Calculated properties

formula  space group  system  functional  remark  calculated energy band gap [eV]  measured
Sn3Cd2ZnV  No. 12  -  HSE06  not the ground state  0.00  -
ZrNaPO5  No. 15  +2.4% biaxial strain in the (001) plane  HSE06  -  5.87  -
K2TeCl4I2  No. 139  -  r2SCAN  -  1.86  -
Kr  Fm-3m  at 4 GPa  HISS  -  9.63  Kr (solid, Fm-3m) at ambient pressure: band gap 11.7 eV (20 K, optical absorption)
Ta2Na2Se3S  No. 156  +1% biaxial strain in the (0001) plane  MGGAC  -  0.79  -
AgAl  No. 51  -  HISS  -  0.00  -
Sn3S4Se2  -  free-standing 2D crystal, +1.5% biaxial strain in its plane  HSE06@PBE  -  1.76  -
SrAuO2  C2/m  -1% uniaxial strain along [010]  evGW@r²SCAN  -  3.68  -
CdPbSTe  No. 160  +3% biaxial strain in the (0001) plane, other dimensions held  AM05  -  0.23  -
Cd2PbRb2Se4  No. 12  at 2 GPa  HSE06  -  1.99  -
C4H8N2O2Se  No. 2  -  rVV10  -  2.17  -
C10H6Se2  No. 2  on the lattice of C10H6S2  DD-r²SCANH  -  3.88  -
KCsGe2Sb2  No. 156  -  r2SCAN  -  0.36  -
CoOBr  Pmmn  -  HSE06  -  2.19  -
GaCuTe2  No. 6  +1.6% biaxial strain in the (001) plane, other dimensions held  HSE06+D3(BJ)  -  0.67  unstrained GaCuTe2 (phase not stated): band gap 1.23 eV (298 K, direct)
AuKRbP  No. 11  -  MVS  -  1.30  -
Ni3GeSi2  No. 25  +4.5% shear strain between [001] and [100]  PBEsol  -  0.00  -
B2Br3I3  Pm  -  HSE06+D3  -  4.02  -
SrNa2S2  P-3m1  on the lattice of SrAg2S2  HSE06  -  4.37  -
CrPbCs2Cl6  No. 225  spins alternating (001) planes  HSE06  -  0.00  -
NbHf3O8  No. 65  -2% uniaxial strain along [001]  r²SCAN+D3(BJ)-ATM  doubtful: a missing or small moment may come from starting with too little spin, or none  0.00  -
NiP  No. 62  on the lattice of RuP  r2SCAN  -  0.00  -
Bi2InSe4  No. 55  on the lattice of InBi2S4  HSE06  -  0.00  -
GaZn4Cu5  No. 123  on the lattice of Cu5Zn4Sn  HISS  -  0.00  -
CuPt3Co3  No. 8  +6.75% shear strain between [001] and [010]  HSEsol  -  0.00  -
8H-ZnS  P63mc  -2.4% biaxial strain in the (11-20) plane  HSE06  -  3.37  unstrained ZnS (8H, P63mc): band gap 3.83 eV
SnPt4S10  C2/m  at 1.5 GPa  TM  -  0.71  -
Cd2Pb4O4BrCl3  No. 1  +1.5% biaxial strain in the (010) plane, other dimensions held  DSH  -  4.12  -
H4CuO2Cl2  Pmna  -  GW (G₀W₀@r²SCAN)  -  4.31  -
ZnBaO2  No. 129  -  HSE06  -  3.50  -
Ir3FeHf2  No. 65  +1.5% uniaxial strain along [001], other dimensions held  HSE06  -  0.00  -
C16H4Br4N4  No. 2  -  HSEsol  -  2.24  -